Simulation summary

formula  functional  formation energy with respect to the atom in crystalline silicon [eV]  net energy change on hopping [eV]
P migration along the Si³⁺–O–Si⁴⁺ bridge at the Si(001)/SiO2 interface (model B, across site 1, ∠Si–O–Si = 123°) under -1.2% strain  PET-MAD (a learned potential)  3.93  0.313